We ran revPBE on wurtzite InAs [#186] and found that its lowest optical phonon at the zone centre (negative if imaginary) is 42.32 cm⁻¹.